First-principles data

orthorhombic WPd₄Au (space group Pmmm), (110) slab, thickness t = 6.8 Å
functional: MS-PBEl
WF: 5.02 eV